Computed values

According to HSE06 (partly with r²SCAN force constants) + T-matrix and Boltzmann transport, a Hf substitutional on C in β-silicon carbide (net charge +2, off-centre Hf in the optimised geometry, akin to an interstitial with an adjacent vacancy, scattering by mobile carriers omitted) (remark: the same calculation in r2SCAN missed its lab check on dopants that give free carriers; the defect's scattering is probably a little low; may not be converged in the phonon mesh; rough, as it's largely extrapolated to long waves; from a small supercell, whose images affect the defect strongly) has a lattice thermal conductivity at 300 K for a defect concentration of 1 × 10²¹ cm⁻³ of 34.6 W/mK.
At the r²SCAN + T-matrix and Boltzmann transport level, a Ti substitutional on Ga in gallium phosphide (charge state +1, free-carrier scattering neglected, defect concentration 1 × 10²⁰ cm⁻³) (remark: this method missed its lab check on dopants that give free carriers; the defect's scattering is probably a little low) shows a lattice thermal conductivity κL at 300 K including only the force-constant perturbation of the defect of 50.2 W/mK.
At the HSE06 (partly with r²SCAN force constants) + T-matrix and Boltzmann transport level, a Fe substitutional on Hf in monoclinic hafnium oxide (charge state -1, 5 unpaired electrons, free-carrier scattering neglected, defect concentration 1 × 10²⁰ cm⁻³, directionally averaged) (remark: the same calculation in r2SCAN missed its lab check on dopants that give free carriers; the defect's scattering is probably a little low; leaves out scattering by the defect's spin or reorientation; the host's anharmonic force constants fit less well than usual) shows a lattice thermal conductivity κL at 300 K including only the force-constant perturbation of the defect of 10.5 W/mK.
At the HSE06 (partly with r²SCAN force constants) + T-matrix and Boltzmann transport level, a Ba substitutional on Al in aluminum nitride (charge state -1, free-carrier scattering neglected, defect concentration 1 × 10²⁰ cm⁻³, directionally averaged) (remark: the same calculation in r2SCAN missed its lab check on dopants that give free carriers; the defect's scattering is probably a little low; from a small supercell, whose images affect the defect strongly) shows a lattice thermal conductivity κL at 300 K including only the force-constant perturbation of the defect of 131 W/mK.
At the HSE06 (partly with r²SCAN force constants) + T-matrix and Boltzmann transport level, O in an interstitial position in gallium arsenide (charge state -2, free-carrier scattering neglected, defect concentration 1 × 10²⁰ cm⁻³) (remark: the same calculation in r2SCAN missed its lab check on dopants that give free carriers; the defect's scattering is probably a little low) shows a lattice thermal conductivity at 300 K with defect scattering from force-constant changes only (defect mass neglected) of 24.6 W/mK.
At the PBEsol (partly with r²SCAN force constants) + T-matrix and Boltzmann transport level, Li on Si's site in beta-Si3N4 (P63/m) (charge -3, no free-carrier scattering, 1e20 defects/cm³, averaged over directions) (remark: the same calculation in r2SCAN missed its lab check on dopants that give free carriers; the defect's scattering is probably a little low; this method makes the pure crystal's conductivity far too high) shows a lattice thermal conductivity κL at 300 K including only the force-constant perturbation of the defect of 71.5 W/mK.
According to HSE06 (partly with r²SCAN force constants) + T-matrix and Boltzmann transport, a Sb substitutional on In in indium gallium zinc oxide (R3m, no. 160) (ordered structure, +2 charge state, defect concentration 1×10²⁰ cm⁻³, electron-phonon scattering neglected) (remark: the same calculation in r2SCAN missed its lab check on dopants that give free carriers; the defect's scattering is probably a little low; the real, disordered material conducts heat much less well) has a lattice thermal conductivity perpendicular to the c axis at 300 K of 25.4 W/mK and a lattice thermal conductivity along the c axis at 300 K of 18.3 W/mK.
At the HSE06 (partly with r²SCAN force constants) + T-matrix and Boltzmann transport level, Pt at a substitutional site in diamond (carbon) (net charge: +1, unpaired electrons: 1, free-carrier scattering omitted) (remark: the same calculation in r2SCAN missed its lab check on dopants that give free carriers; leaves out scattering by the defect's spin or reorientation; rough, as its electronic state depends on the k-points; the force constants are rough) shows a lattice thermal conductivity at 300 K for a defect concentration of 1 × 10¹⁷ cm⁻³ of 2540 W/mK, a phonon thermal conductivity at 300 K and a defect density of 1 × 10¹⁸ cm⁻³ of 2250 W/mK, a κph (T = 300 K, n_def = 1 × 10¹⁹ cm⁻³) of 1340 W/mK and a phononic thermal conductivity at 300 K with 1 × 10²⁰ defects per cubic centimeter of 359 W/mK.
According to r²SCAN + T-matrix and Boltzmann transport, La on B's site in cubic BAs (F-43m) (neutral, La relaxed off the site) (remark: this method missed its lab check; rough, as it's largely extrapolated to long waves; rough, as an atom is too loosely held to be harmonic; its structure depends on the supercell's size) has a lattice thermal conductivity at 300 K for a defect concentration of 1 × 10²¹ cm⁻³ of 18.3 W/mK.
At the r²SCAN + T-matrix and Boltzmann transport level, a Hf substitutional on Zn in zinc oxide (charge state +2, free-carrier scattering neglected, defect concentration 1 × 10²⁰ cm⁻³) (remark: this method missed its lab check on dopants that give free carriers; the defect's scattering is probably a little low; the change in the bonds probably reaches beyond the atoms calculated) shows a lattice thermal conductivity perpendicular to the c axis at 300 K of 25.0 W/mK and a lattice thermal conductivity along the c axis at 300 K of 24.6 W/mK.
At the r²SCAN + T-matrix and Boltzmann transport level, a N substitutional on O in magnesium oxide (charge state -1, free-carrier scattering neglected, defect concentration 1 × 10²⁰ cm⁻³) (remark: this method missed its lab check on dopants that give free carriers; the defect's scattering is probably a little low) shows a lattice thermal conductivity κL at 300 K including only the force-constant perturbation of the defect of 51.1 W/mK.
According to HSE06 (partly with r²SCAN force constants) + T-matrix and Boltzmann transport, B in an interstitial position in gallium nitride (defects of charge +3, no scattering by free electrons or holes, mean over crystal directions) (remark: the same calculation in r2SCAN missed its lab check on dopants that give free carriers; the defect's scattering is probably a little low; rough, as it's largely extrapolated to long waves; from a small supercell, whose images affect the defect strongly) has a lattice thermal conductivity at 300 K for a defect concentration of 1 × 10²¹ cm⁻³ of 22.9 W/mK.
According to PBEsol (partly with r²SCAN force constants) + T-matrix and Boltzmann transport, a Ga substitutional on Al in corundum (alumina) (neutral defects at 1e20 cm⁻³) (remark: the same calculation in r2SCAN missed its lab check) has a lattice thermal conductivity perpendicular to the c axis at 300 K of 31.2 W/mK and a lattice thermal conductivity along the c axis at 300 K of 31.2 W/mK.